Calculated properties

Within rVV10, Wᵢ⁰ in ordered W₀.₅Mo₀.₅S₂ (P3̄m1, #164) (36 atoms/cell) (remark: doubtful: the moment doesn't fit the electron count, so bands are partly filled on this k-mesh) is found to have a net spin moment of the cell of 2.75 μB and a largest spin moment on one atom of 0.885 μB.

Within PBE, a (101̄0) slab of ZnO (zinc oxide) (t ≈ 14 Å, outermost Zn atoms replaced with Cd) is found to have an ionization potential of 4.99 eV.

CoCuGaAs (Pmn21) was studied in PET-OMat-S (machine-learned potential), where its volume equals 14.2 Å³/atom.

The (110) surface plane of GaSb (gallium antimonide) (P4/mmm, #123) (8.7 Å thick film) was studied in PBE, where its surface energy equals 0.33 J/m2.

Within r²SCAN, Zr_Ta⁰ in Zr₂TaC₃ (P3̄m1, #164) (24-atom cell, μi = μi(pure element)) is found to have a formation energy of -0.61 eV.

Within PBE+D3, the (110) surface plane of Li₂AuSn (F4̄3m, #216) (6.8 Å thick film) (remark: doubtful: it includes the strain energy of another functional's geometry) is found to have a surface energy of 1.11 J/m2.

An ultrathin sheet of NbWSe₄ (C2/m, #12) (number of layers: 1) was studied in rev-vdW-DF2 (remark: doubtful: it includes the strain energy of another functional's geometry), where its formation energy equals -0.59 eV/atom.

KYAl₈ (C2/m, #12) was studied in PET-OMat-S (machine-learned potential), where its bulk modulus equals 56 GPa.

The (110) surface plane of RuNiAl₂ (P4/mmm, #123) (6.3 Å thick film) was studied in r²SCAN, where its work function equals 4.84 eV.

Within PBE+D3(BJ)-ATM, Bi substituting for Se (site 2 of 3) in InGa3TeSe3 (P3m1) (8.33% Bi) (remark: doubtful) is found to have a net spin moment of the cell of 0.444 μB and a largest spin moment on one atom of 0.043 μB.

Ca₄SbAsSe (P3m1, #156) was studied in LDA, where its computed band gap equals 1.11 eV.

Within PBE, Si₂As₃PO₁₄ (P1, #1) is found to have a hole mass (harmonic mean over directions) of 2.398 m_e.

Ta₂Nb₄C₃ (Cm, #8) was studied in PBE, where its density of states within about 0.4 eV of the Fermi level equals 0.421 states/eV per atom.

Within PBE+D3(BJ), CdZnBr4 (C2/m) is found to have a mean spacing of the layers of 6.238 Å.

Zr_Ti⁰ (site 1 of 2) in ordered Zr₀.₄Ti₀.₆N (C2/m, #12) (30 atoms/cell) was studied in r²SCAN, where its mean outward shift of the defect site's first shell of neighbours equals 0.053 Å and its largest shift of a host atom equals 0.053 Å.

Hf₄C₃N (R3̄m, #166) was studied in PBEsol, where its density of states within about 0.4 eV of the Fermi level equals 0.142 states/eV per atom.